Calculated properties

compound; case; method; remark; negative of the energy of occupied level 6 relative to vacuum, counted from the highest, degenerate levels grouped [eV]
gaseous Si(O)H2; name: dihydridooxosilicon; G0W0@ωB97X-D3(BJ)//ωB97X-D3(BJ); not checked against measurements; 28.8